Computed values

compound, case, theory, remark, result
Cl-covered Si(110), "reaction AsH3(g) + Cl* → AsH2* + HCl(g) (exchange with a surface group; the two bonds swap partners) at a surface Si atom, 1.25 nm² cell", r2SCAN+rVV10, includes the strain of a crowded layer; so low a frequency is only rough, lower bound on the transition state's imaginary frequency 32 cm-1
a-HfO2 with a surface OH coverage of 6.7 per nm², "reaction Hf(NO3)4 → Hf(NO3)3* + NO3*, lateral cell area: 1.19 nm²", r2SCAN+rVV10, one patch of a glass that a learned potential made, lower bound on the transition state's imaginary frequency 72 cm-1
a-SiO2 surface with OH coverage of 4.1 nm⁻², "etch step (*O)2Si(OH)2 + HCOOH(g) → (*O)Si(OCHO)(OH)2 + *OH (HCOOH breaking the Si-O back bond; once the site has reacted with 1 H2O), at the silicon atom originally bound to oxygen at 1.61, 1.63, 1.63 and 1.63 Å, with the 1.63 Å bond being cleaved, 1.45 nm² slab model", r2SCAN+rVV10, "one patch of a glass that a learned potential made; one site of one small amorphous model; the surface is metastable, as it has a lower form; so low a frequency is only rough", lower bound on the transition state's imaginary frequency 77 cm-1
Ge(110) with one H on each top Ge atom, "etch step (*Ge)GeF3 + HF(g) + NH3(g) → *GeH + GeF4(g) + NH3(g) (HF breaking the last Ge-Ge back bond, with NH3 as the proton's relay; once the site has reacted with 2 HF), lateral cell area of 1.36 nm²", r2SCAN+rVV10, the saddle covers only a later part of the step, lower bound on the transition state's imaginary frequency 876 cm-1
Si0.5Ge0.5(100)(2×1) with one H per dimer atom, "etch step (*Si)SiF3 + HF(g) + H2O(g) → *SiH + H2O(g) + SiF4(g) (HF breaking the last Si-Si back bond, with H2O as the proton's relay; once the site has reacted with 2 HF), starting bonds around one Si of the site, in Å: r(Si–F) = 1.58, 1.59 and 1.59, r(Si–Si) = 2.33, lateral cell area 1.22 nm²", r2SCAN+rVV10, one random arrangement of the alloy, lower bound on the transition state's imaginary frequency 80 cm-1
"clean Si(001)-2×1, with its top layer of As", "reaction P (adatom) + As (top layer) → P (top layer) + As (adatom) (an adatom's exchange into the top layer), 2.36 nm² cell", r2SCAN+rVV10, -, lower bound on the transition state's imaginary frequency 77 cm-1
β-Si3N4(0001) with 6.0 NH2 and 6.0 NH per nm², "reaction N-H* + N-SiH3* → (N)2SiH2* + H2 (later ligand exchange; following N-H* + SiH3(NiPr2) → N-SiH3* + HNiPr2; the grafted Si is bonded to one NH of the surface), 1.50 nm² cell", r2SCAN+rVV10, -, lower bound on the transition state's imaginary frequency 369 cm-1
bare Mo(110) slab, "reaction C5H7O2* + H2 → Hacac + H* at a full inhibitor layer of acetylacetone (enol) (bound by Hacac → C5H7O2* + ½ H2; 3.3 per nm²), lateral cell area: 1.54 nm²", r2SCAN+rVV10, -, lower bound on the transition state's imaginary frequency 807 cm-1; zero-point correction to the transition-state energy (relative to the separated reactants) 0.10 eV
amorphous Ta2O5 with 4.7 OH per nm², "reaction BuPO3H2 → O2P(OH)Bu* + H* (by O-H scission; BuPO3H2 = butylphosphonic acid), 1.27 nm² cell", r2SCAN+rVV10, one patch of a glass that a learned potential made; the slab has a lower form, lower bound on the transition state's imaginary frequency 101 cm-1
Cu2O(100) with 5.6 bridging OH per 100 Å² (model for the native oxide on copper), "reaction Ru(PhEt)(Et-chd) → Ru(PhEt)* + Et-chd (Ru(PhEt)(Et-chd) = (1-ethyl-1,4-cyclohexadiene)(ethylbenzene)ruthenium), lateral cell area: 1.43 nm²", r2SCAN+rVV10, -, lower bound on the transition state's imaginary frequency 28 cm-1
pristine monoclinic ZrO2(-111), "etch step PF3(g) → F (on 1 Zr) + PF2 (on 1 O and 2 Zr) (PF3 breaking its P-F bond), periodic slab with a lateral area of 1.33 nm²", r2SCAN+rVV10, the saddle covers only a later part of the step; so low a frequency is only rough, lower bound on the transition state's imaginary frequency 84 cm-1
clean GaAs(110), "reaction Bi (adatom) + As (top layer) → Bi (top layer) + As (adatom) (an adatom's exchange into the top layer), 1.35 nm² cell", r2SCAN+rVV10, -, lower bound on the transition state's imaginary frequency 72 cm-1
AlN(10-10) surface terminated by one NH2 per top-layer Al and one H per top-layer N, "reaction N-AlMe2* + NH3 + NH3 → N-AlMe(NH2)* + CH4 + NH3 (co-reactant's ligand exchange; following N-H* + AlMe3 → N-AlMe2* + CH4; the grafted Al is bonded to one N and one NH2 of the surface), 0.93 nm² slab cell", r2SCAN+rVV10, -, lower bound on the transition state's imaginary frequency 824 cm-1
H-terminated Si0.75Ge0.25(001)-(2×1) at the in-plane lattice parameter of Si (−1.0% strain), "reaction Si3H8(g) + H* → SiH3* + Si2H6(g) (exchange with a surface group; the molecule's Si atom gives one of its own H atoms to the leaving group, and takes the surface's) at a surface Si atom, 2.36 nm² slab cell", r2SCAN+rVV10, one random arrangement of the alloy, lower bound on the transition state's imaginary frequency 56 cm-1
a-Al2O3 with a surface OH coverage of 7.2 per nm², "reaction O-H* + Si(nBu)(OH)3 → O-Si(nBu)(OH)2* + H2O (Si(nBu)(OH)3 = butyltrihydroxysilane), lateral cell area: 1.11 nm²", r2SCAN+rVV10, one patch of a glass that a learned potential made; the saddle covers only part of the step; the slab has a lower form, lower bound on the transition state's imaginary frequency 308 cm-1